First-principles data

| Formula | System | Theory | Remark | Result |
|---|---|---|---|---|
| amorphous HfO2 with 6.7 OH per nm² | reaction O-H* + Hf(NMe2)4 → O-Hf(NMe2)3* + HNMe2 (Hf(NMe2)4 = tetrakis(dimethylamido)hafnium) at a full inhibitor layer of imidazole (bound by imidazole + OH* → C3H3N2* + H2O; 3.3 per nm²), less one molecule per cell,, 1.19 nm² cell, gas at 10 Pa | transition-state theory on HSE06-D3(BJ)//r2SCAN+rVV10 | not checked against measurements; from a constrained structure, not a true saddle; one patch of a glass that a learned potential made; with estimated vibrations | log10 of the first-order rate constant for reaction of the adsorbed species, in s⁻¹, at 250 °C 7.8 |
| amorphous SiO2 with 4.1 OH per nm² | bis(1-dimethylamino-2-propoxo)nickel adsorbed, 1.45 nm² cell, gas at 10 Pa | transition-state theory on ωB97M-V//r2SCAN+rVV10 | not checked against measurements; one patch of a glass that a learned potential made; the slab has a lower form | log10 of the equilibrium fractional coverage by the intact molecule at 250 °C, ignoring reactions 0.0 |